Pb₂MoWO₈ (space group I-4, No. 82)
functional: r2SCAN
formation energy: -2.03 eV/atom

W₂HfSnS₈ (space group C2/m, No. 12)
functional: r2SCAN
formation energy: -0.83 eV/atom

MgGeAsP (space group I2₁2₁2₁, No. 24)
functional: LAK
remark: doubtful: it includes the strain energy of another functional's geometry
formation energy: -0.37 eV/atom

ZrO₂ (zirconium(IV) oxide) (space group C2/m, No. 12)
functional: revPBE
remark: doubtful: it includes the strain energy of another functional's geometry
formation energy: -3.26 eV/atom
measured: ZrO2 (phase not stated): formation enthalpy -1097 kJ/mol (298 K)